We ran HSE06 on Sc-site La (site 2 of 5) in Mg3Sc12Zr in P4/mmm, #123 (substituted fraction x = 1/24) and found that its DOS near EF (about ±0.4 eV) is 1.018 states/eV per atom. We ran SevenNet-l3i5 (machine-learned potential) on Co2Rh3Ru3 in R-3m, #166 (remark: without LO-TO splitting) and found that its highest phonon wavenumber at q = 0 (without LO–TO splitting) is 300 cm-1. We ran revTPSS on a neutral Si interstitial in MoSiC2 in R3m (28-atom cell) (remark: doubtful: the average over energy may be far from the value at the Fermi level itself, and can even change the other way) and found that its DOS near EF (about ±0.4 eV) is 0.434 states/eV per atom. When Al substituting for Zn in CdZnO2 in P-4m2 (1 in 8) is calculated with HSE06 (remark: doubtful: it includes the strain energy of another functional's geometry), the substitution energy is -3.6 eV. When a neutral Al vacancy in AlAs2In3Sb2 in P1, #1 (32-atom supercell, elemental reference states) is calculated with r2SCAN, the E_f is 3.4 eV. When MgBi4O8 in P1 is calculated with r2SCAN0 (remark: doubtful), the calculated widest DOS gap near the Fermi level EF is 3.078 eV. We ran HLE17 on a two-dimensional crystal of HgSe2Sn in R3m, #160 (1 ML) (remark: doubtful) and found that its conduction band minimum below the vacuum level is 5.6 eV. We ran EAM (force field) on Ag7Al in I4/mmm and found that its polycrystalline shear modulus in the Voigt-Reuss-Hill approximation is 29.99 GPa, its Hill Young's modulus EH is 81.77 GPa, its second-order elastic constant C11 is 121.4 GPa, its second-order elastic constant C12 is 88.07 GPa, its second-order elastic constant C13 is 89.21 GPa and its second-order elastic constant C33 is 122.7 GPa. We ran r2SCAN on a (10-10) slab of BaGa2Ir in P6_3/mmc, #194 (7.4 Å slab) and found that its surface energy is 1.0 J/m². When a neutral H interstitial in Cd3ZnS4 in Cc (32-atom cell) is calculated with r2SCAN, the maximum host-atom displacement is 0.398 Å. When a neutral Au vacancy in AuPd6Sb2 in C2/m, #12 (36 atoms/cell) is calculated with BEEF-vdW, the DOS near EF (about ±0.4 eV) is 0.449 states/eV per atom. When LaN2Rh2Sr in P-4m2, #115 is calculated with PBEsol, the DOS near EF (about ±0.4 eV) is 0.390 states/eV per atom. When a (010) slab of CrMo4W4 in Fmmm, #69 (9.3 Å slab) is calculated with HSE12s, the work function is 4.3 eV. When neutral antisite In on the Al sublattice in AlGa2InSb4 in P-4m2, #115 (32 atoms/cell) is calculated with HSE06, the calculated widest DOS gap near the Fermi level EF is 0.741 eV and the calculated HOMO-LUMO gap is 0.741 eV. We ran r2SCAN+rVV10 on Zn-site B in pyrite-type zinc dioxide (substituted fraction x = 1/8) and found that its net μ_spin per cell is 1 μB and its maximum atom-resolved spin moment is 0.331 μB. When Bi3Nb4SbZr4 in Amm2, #38 is calculated with PET-OMat-S (machine-learned potential), the enthalpy of formation is -0.3 eV per atom. We ran TPSS on Au substituting for Sn in cotunnite-type SnCl2 in Pnma (1 in 8) (remark: doubtful: it includes the strain energy of another functional's geometry) and found that its substitution energy is 3.2 eV. When CoFe3Ni3Pt in Fmmm, #69 is calculated with EAM (force field), the bulk elastic modulus is 168 GPa. We ran r2SCAN on Ca2IrPtSn4 in Amm2, #38 and found that its DOS near EF (about ±0.4 eV) is 0.325 states/eV per atom, its polycrystalline shear modulus in the Voigt-Reuss-Hill approximation is 38.71 GPa, its Hill Young's modulus EH is 99.47 GPa, its νH is 0.285, its aggregate compressional wave velocity VP is 3.853 km s⁻¹ and its isotropic aggregate VS is 2.114 km s⁻¹. When a neutral F vacancy (site 1 of 3) in AgF6FeK in C2, #5 (27 atoms/cell) is calculated with PBEsol, the net μ_spin per cell is 13 μB and the maximum atom-resolved spin moment is 3.817 μB. When Mn2Mo5Ru4Ta in I4mm, #107 is calculated with MACE-MPA-0 (machine-learned potential) (remark: doubtful: the cell and its end members may not have kept one structure), the energy relative to the composition-weighted average of Ta3MnRu2 and Mo3MnRu2 in their P4/mmm forms is 19.81 meV per atom. We ran r2SCAN+rVV10 on O-site S (site 2 of 4) in CuGa2InO4 in P-1, #2 (substituted fraction x = 1/16) and found that its DOS near EF (about ±0.4 eV) is 0.079 states/eV per atom. When Ni-site Co (12-fold site) in Ni12Ti in I4/mmm, #139 (substituted fraction x = 1/24) is calculated with r2SCAN, the substitution energy is 0.0 eV. When O-site H (5-fold site) in YAP (yttrium monoaluminate) (H doping level: 4.17%) is calculated with HSE06, the cell parameter a is 5.291 Å, the b lattice parameter is 7.345 Å, the cell parameter along the c axis is 5.229 Å, the mean distance between the dopant and its 2 nearest neighbours is 1.998 Å and the ΔV/V (per-atom volumes) is 0.287 %.